r2SCAN+U predicts that orthorhombic YNiInO₅ (Pbam) (no spin) has a ρ of 6.10 g cm⁻³.